Simulation summary

Formula, Space group, Case, observed, Method, Remark, Surface energy per unit area [J/m^2]
Ca8Ga2Si, C2/m, "(100) surface, 8.5 Å film", -, hybrid DFT (HSE06), doubtful: it includes the strain energy of another functional's geometry, 0.7
orthorhombic Hf3NbCN2(010) surface, Imm2, thickness t = 11.3 Å, -, r²SCAN+SOC, doubtful: it includes the strain energy of another functional's geometry, 1.6
monoclinic InGaS2(010) surface, P2_1/m, thickness t = 5.5 Å, -, vdW-DF3-opt1, doubtful: it includes the strain energy of another functional's geometry, 0.4
tetragonal TbTiSi(100) surface, P4/nmm, thickness t = 4.0 Å, -, DFT (PBEsol), -, 1.6
Au6Cu5, Immm, "(001) surface, 11.8 Å film", -, EAM (force field), -, 1.3
tetragonal MgBeZn2O4(100) surface, I-42m, thickness t = 4.4 Å, -, SevenNet-l3i5 (machine-learned potential), -, 2.5
trigonal Ni2Cu7(10-10) surface, P-31m, thickness t = 15.0 Å, -, DFT (r2SCAN), -, 2.1
orthorhombic Y2Se2Te(100) surface, Immm, thickness t = 8.4 Å, -, PET-OMat-S (machine-learned potential), -, 0.7
SrAuGa2Sn, Imm2, "(100) surface, 6.5 Å film", -, DFT (r2SCAN), -, 0.8
tetragonal BaMgCu(100) surface, P4/nmm, thickness t = 10.8 Å, -, vdW-DF-C09, doubtful: it includes the strain energy of another functional's geometry, 0.9
tetragonal BaAu3Ge(100) surface, I4mm, thickness t = 9.5 Å, -, hybrid DFT (HSE06), doubtful: it includes the strain energy of another functional's geometry, 0.6
trigonal ZrTiNb2N4(11-20) surface, P3m1, thickness t = 4.5 Å, -, r²SCAN+D3(BJ)-ATM, -, 2.9
tetragonal FePt4Pd(110) surface, P4/mmm, thickness t = 5.8 Å, -, DFT (PBEsol), -, 2.3
hexagonal ScCo6Ge4Si2(10-11) surface, P6/mmm, thickness t = 7.4 Å, -, DFT (PBEsol), -, 2.0
cubic MgPtCuIn(110) surface, F-43m, thickness t = 11.2 Å, -, DFT (PBEsol), -, 1.1
CoAuSn4, P4/mmm, "(101) surface, 11.1 Å film", -, DFT (r2SCAN), -, 0.5
orthorhombic CdZnSe2(100) surface, Pmn2_1, thickness t = 4.1 Å, -, PET-OMAD-S (machine-learned potential), -, 0.3
hexagonal Co(0001) surface, P6/mmm, thickness t = 8.0 Å, "Co (Fm-3m): mean surface energy = 2.282 J/m² (high temperature, near melting point)", PET-OMat-S (machine-learned potential), -, 2.3
BaCuBiSe3, P21/m, "(010) surface, 4.2 Å film", -, N12, doubtful: it includes the strain energy of another functional's geometry, 0.3
tetragonal W2IrRh(110) surface, P4/mmm, thickness t = 3.9 Å, -, r²SCAN+SOC, doubtful: it includes the strain energy of another functional's geometry, 3.3
monoclinic Ca2GaAl2(010) surface, C2/m, thickness t = 6.7 Å, -, hybrid DFT (HSE06), doubtful: it includes the strain energy of another functional's geometry, 0.9
hexagonal La2Rh3Ge(10-10) surface, P6_3/mmc, thickness t = 9.7 Å, -, MACE-MPA-0 (machine-learned potential), -, 1.1
orthorhombic Cu2Zn3(100) surface, Fdd2, thickness t = 8.7 Å, -, hybrid DFT (HSE06), doubtful: it includes the strain energy of another functional's geometry, 1.0
rhombohedral FrLuSe2(11-20) surface, R-3m, thickness t = 6.2 Å, -, PET-MAD-S 1.6+D3(BJ) (machine-learned potential), -, 0.6
SrAgVTe3, P21/m, "(100) surface, 7.6 Å film", -, DFT-LDA, doubtful: it includes the strain energy of another functional's geometry, 0.5
monoclinic Rb2CdZn2S4(010) surface, C2/m, thickness t = 5.8 Å, -, r²SCAN+D4, -, 0.7
tetragonal SrVCoP2(100) surface, I-4m2, thickness t = 3.8 Å, -, WC, doubtful: it includes the strain energy of another functional's geometry, 1.6
Ta3Ru4Al, R-3m, "(11-20) surface, 8.7 Å film", -, MACE-MPA-0 (machine-learned potential), -, 2.0
Fe3CoNi6, P21/m, "(010) surface, 8.0 Å film", -, WC, doubtful: it includes the strain energy of another functional's geometry, 2.7
Zn2ZrGe2, Cmcm, "(100) surface, 7.6 Å film", -, SG4, doubtful: it includes the strain energy of another functional's geometry, 1.5
hexagonal Sc2TeSe(11-20) surface, P-6m2, thickness t = 9.7 Å, -, PET-OMat-S (machine-learned potential), -, 0.7
trigonal Hf2CN4(11-20) surface, P-3m1, thickness t = 5.3 Å, -, SevenNet-0 (machine-learned potential), -, 1.2